RPA on RPBE's orbitals, for r2SCAN+rVV10's lowest face run on Mg1 S2 Zn1 in P-4m2 finished: surface energy γ (RPA) = 0.65 J/m²
RPA on RPBE's orbitals, for r2SCAN+rVV10's lowest face run on YAu in Cmcm finished: surface energy γ (RPA) = 1.26 J/m²